First-principles data

initially bare Cu(111), after adsorbing 6.1 O per nm², 0.66 nm² cell
functional: r²SCAN+rVV10
remark: from a provisional projection
mean O-Cu ICOHP (added O bonded to 3 Cu, in an hcp hollow): -2.53 eV
mean O-Cu bond order ICOBI (added O bonded to 3 Cu, in an hcp hollow): 0.31